Simulation summary

Q: What does TASK give for MgMn$_2$SnO$_6$ in R3, no. 146?
A: The largest spin moment on one atom is 4.366 μB.

Task: estimate the PBEsol+U result for a (010) slab of Na$_2$AuCoO$_4$ in Amm2, no. 38 (d$_{slab}$ = 3.6 Å) (remark: not the ground state).
Answer: largest spin moment on one atom 1.721 μB

Task: estimate the DFT-PBEsol result for the (11-20) surface of SrNi2F6 in P-31m (7.8 Å film).
Answer: largest spin moment on one atom 1.672 μB

Q: What does DFT-PBEsol give for a (11-20) slab of Mg$_2$NiO$_3$ in P-3m1, no. 164 (d$_{slab}$ = 6.0 Å)?
A: The largest spin moment on one atom is 1.447 μB.

Task: estimate the DFT-PBEsol result for the (11-20) surface of KVSe2 in P63/mmc (3.5 Å film).
Answer: largest spin moment on one atom 1.745 μB

Task: estimate the HSE06+D3 result for OsHBrCl$_5$ in Cm, no. 8.
Answer: largest spin moment on one atom 2.068 μB and energy of mixing from OsHBr6 and OsHCl6 in the C2/m structure -10.97 meV/atom

Task: estimate the DFT-PBEsol result for a phosphorus-on-sulfur substitution (site 2 of 3) in HK3OS4W in Pmn21 (1/16 substitution) (remark: doubtful: two programs disagree under PBEsol).
Answer: largest spin moment on one atom 0.118 μB

Task: estimate the DFT-HSE06 result for an isolated sheet of Mg$_2$CoBr$_6$ in P-31m, no. 162 (2 ML).
Answer: largest spin moment on one atom 2.661 μB

Q: What does vdW-DF2 give for Li$_3$CoO in R-3m, no. 166?
A: The largest spin moment on one atom is 1.930 μB.

Task: estimate the DFT-r2SCAN result for a film, in (110) orientation, of SrMnZrN$_3$ (~9 Å thick, indexed on the ordered crystal's axes, outermost Sr replaced by Pb).
Answer: largest spin moment on one atom 3.605 μB

Task: estimate the optB86b-vdW+U result for H$_4$MnPO$_5$F in P-1, no. 2.
Answer: largest spin moment on one atom 4.671 μB

Task: estimate the rVV10 result for Mn$_3$PtS$_8$ in R-3m, no. 166.
Answer: largest spin moment on one atom 2.881 μB

Q: What does r2SCAN+rVV10 give for a (11-20) slab of cesium nickel tribromide (CsNiBr$_3$) in P6$_3$/mmc, no. 194 (d$_{slab}$ = 7.4 Å)?
A: The largest spin moment on one atom is 1.557 μB.

Q: What does HSE06+D3(BJ) give for an isolated sheet of Hf$_2$Zr$_2$VSe$_{10}$ in C2/m, no. 12 (layer number N = 1)?
A: The largest spin moment on one atom is 1.209 μB.

Task: estimate the DFT-r2SCAN result for GdAlH6 in R-3m.
Answer: largest spin moment on one atom 6.756 μB

Q: What does MS1 give for a neutral H interstitial in BaUSi2O8 in Cmcm (24-atom cell) (remark: doubtful: differences from other cells or methods may come from unequal k-meshes, smearings or other settings)?
A: The largest spin moment on one atom is 0.343 μB.